DFT results

Q: What does r2SCAN meta-GGA give for hexagonal Co2Ge in P63/mmc?
A: The volume per atom is 11.5 Å³/atom.

Q: What does r2SCAN+rVV10 give for monoclinic rubidium barium niobium selenide RbBaNbSe4 in P2_1/m?
A: The volume per atom is 33.6 Å³/atom.